{"formula": "Ti5Si3", "sg": "P63/mcm", "case": "Br trapped at a vacancy of Ti, the lowest of the inequivalent Ti sites, Br next to 5 Ti and 3 Si", "xc": "r²SCAN", "shortest bromine-titanium distance [Å]": 2.47, "shortest bromine-silicon distance [Å]": 3.08, "distance from Br to the nearest ideal Ti lattice site (vacant) [Å]": 1.92}